DFT results

Within rev-vdW-DF2, adsorbed CH2CCHCCH on Sc–Si-terminated ScSi(010) (lattice constants ordered c < a < b) is found to have a ZPE change on adsorption of 0.02 eV, a net QTAIM charge on the adsorbate of -2.78 e, a work function shift on adsorption at 1 adsorbate per 1.16 nm² of 0.35 eV and a highest-frequency harmonic mode of the adsorbate of 3021 cm^-1.
Within rev-vdW-DF2, HCN adsorbed on Pt(111) is found to have a ZPE change on adsorption of 0.06 eV, a net QTAIM charge on the adsorbate of -0.21 e, a work function shift on adsorption at 1 adsorbate per 1.29 nm² of -0.20 eV and a highest-frequency harmonic mode of the adsorbate of 3010 cm^-1.
Within rev-vdW-DF2, 1,5-cyclooctadiene adsorbed on Rh(100) (cod: 1,5-cyclooctadiene) is found to have a ZPE change on adsorption of -0.11 eV, a net QTAIM charge on the adsorbate of -0.15 e, a work function shift on adsorption at 1 adsorbate per 1.16 nm² of -0.96 eV and a highest-frequency harmonic mode of the adsorbate of 2964 cm^-1.
Within rev-vdW-DF2, Ir(100) with adsorbed H2 (remark: some starts fell apart, so it may be short-lived) is found to have a ZPE change on adsorption of 0.03 eV, a net QTAIM charge on the adsorbate of -0.01 e, a work function shift on adsorption at 1 adsorbate per 1.19 nm² of -0.03 eV and a highest-frequency harmonic mode of the adsorbate of 4215 cm^-1.
HiPr-amd adsorbed on Al-terminated NiAl(100) (HiPr-amd: N,N'-diisopropylacetamidine) was studied in rev-vdW-DF2, where its ZPE change on adsorption equals 0.03 eV, its net QTAIM charge on the adsorbate equals -1.74 e, its work function shift on adsorption at 1 adsorbate per 1.49 nm² equals -0.95 eV and its highest-frequency harmonic mode of the adsorbate equals 3271 cm^-1.